Simulation summary

crystal  symmetry  system  functional  remark  result
monoclinic HfO2  P21/c  Sn on Hf's site next to a vacancy of O, charge 0, on the O site with 3 Hf at 2.04 to 2.14 Å, atom: O with 3 Hf at 2.14 to 2.24 Å and 1 Sn at 2.38 Å, 2.4 Å from the defect  r2SCAN meta-GGA  -  QTAIM atomic charge of O in the ground state -1.34 e; O Bader charge variation ΔQ with respect to the perfect lattice 0.01 e
SiO2(101) (α-cristobalite, single SiOH: 4.9 nm⁻²)  -  surface O atom (bonded to H and Si, and to Al of the adsorbate; donating an H bond to O; level with the adsorbate-free surface's top heavy atom) beside intact adsorbed Al2Cl6, 0.61 nm⁻² coverage  r²SCAN on r²SCAN+rVV10 geometries  partly dissociated, with a bond stretched by over 18%; at best metastable, as a reacted form is lower  atoms-in-molecules (AIM) charge on O in the ground state -1.55 e; Q_Bader of O (final state, incl. core-hole charge) -0.94 e
hydroxyl-terminated wurtzite ZnO(0001) with bridging OH at a surface density of 5.6 nm⁻²  -  O atom (in C2H5O3Zn; bonded to 2 O) of the adsorbed product of the step O-ZnEt* + O3 → O-Zn(OOOEt)* (earlier: ZnEt2 binds at O-H and loses Et as C2H6), 0.92 nm⁻² coverage  r²SCAN on r²SCAN+rVV10 geometries  the slab has an unscreened polarization field; the product may have lower forms  atoms-in-molecules (AIM) charge on O in the ground state -0.08 e
monoclinic ZrO2  P21/c  cadmium atom occupying a zirconium lattice site, charge 0, atom: O with 1 O at 1.48 Å and 2 Zr at 2.13 to 2.31 Å, 3.1 Å from the defect  r2SCAN meta-GGA  -  QTAIM atomic charge of O in the ground state -0.70 e; O Bader charge variation ΔQ with respect to the perfect lattice 0.60 e
amorphous Al2O3 bearing 7.2 OH groups per square nanometer  -  surface O atom (bonded to 3 Al; accepting an H bond from O; 2.9 Å below the adsorbate-free surface's top heavy atom) beside intact adsorbed AlHMe2, 0.90 nm⁻² coverage  r²SCAN on r²SCAN+rVV10 geometries  one small patch, and a learned potential made the glass; the surface is metastable, as it has a lower form; a bond of the surface opens  atoms-in-molecules (AIM) charge on O in the ground state -1.64 e; Q_Bader of O (final state, incl. core-hole charge) -0.94 e
amorphous InGaZnO4 bearing 6.9 OH groups per square nanometer  -  O atom (in C10H14InO4; bonded to C and In; accepting an H bond from O; one of 4 alike) of the adsorbed product of the step O-H* + In(acac)3 → O-In(acac)2* + Hacac, 0.86 nm⁻² coverage  r²SCAN on r²SCAN+rVV10 geometries  one small patch, and a learned potential made the glass; the surface is metastable, as it has a lower form; the product may have lower forms  atoms-in-molecules (AIM) charge on O in the ground state -1.24 e; Q_Bader of O (final state, incl. core-hole charge) -0.75 e; change in adsorbate Bader electron population from the ground state to the core-hole state (overestimates electron transfer) 0.15; range of initial-state O 1s core-level shifts among like atoms (max − min) 0.22 eV